{"formula": "α-quartz SiO2(10-10) with 7.6 vicinal silanols per nm²", "case": "etch step (*O)3SiF + HF(g) + HF(g) → (*O)2SiF2 + *OH + HF(g) (HF breaking the Si-O back bond, with a second HF as the proton's relay), 1.31 nm² cell", "xc": "HSE06-D3(BJ)//r2SCAN+rVV10 with a ωB97M-V cluster correction", "remark": "r2SCAN+rVV10 missed its lab check on barriers; a lower path may exist; the reference surface relaxed to a lower form", "forward barrier from the adsorbed state [eV]": 2.40, "transition-state energy minus the sum of the isolated reactant energies [eV]": 1.17, "reverse activation barrier with respect to the adsorbed final state [eV]": 1.27}
{"formula": "GaN(10-10) surface with one OH on every surface Ga atom and one H on every surface N atom", "case": "etch step *Ga + *NH + HF(g) + H2O(g) → *Ga-F + *NH-H + H2O(g) (HF splitting its H-F bond over Ga and NH, with H2O as the proton's relay), in-plane cell area of 0.99 nm²", "xc": "RPBE//r2SCAN+rVV10", "remark": "not checked against measurements; a higher saddle may lie on the way; other bonds change too; the saddle may be that of another motion", "forward barrier from the adsorbed state [eV]": 1.01, "transition-state energy minus the sum of the isolated reactant energies [eV]": 0.56, "activation barrier in the backward direction from an intermediate [eV]": 1.25}